DFT results

At the r²SCAN level, YZr<sub>4</sub>Zn<sub>5</sub> in P4/mmm shows a Re ε<sub>r</sub> at 633 nm wavelength of 4.4 and an imaginary part of the dielectric constant at a wavelength of 633 nm of 25. According to r²SCAN, MgHfIrZn in F-43m has a Re ε<sub>r</sub> at 633 nm wavelength of 0.37 and an imaginary part of the dielectric constant at a wavelength of 633 nm of 9.7.